First-principles data

At the rev-vdW-DF2 level, the band of the antisymmetric C-H stretch of CH3 bonded to N (the 2nd highest in wavenumber of 3 such; 4 modes per cell) at the reacting site after the step O-H* + Hf(NEtMe)4 → O-Hf(NEtMe)3* + HNEtMe on α-cristobalite SiO2(101) surface with 4.9 single silanol groups per nm² (1.6 nm² cell) (remark: the product may have lower forms) shows a d_avg of the bonds involved in the stretching mode of 1.106 angstrom.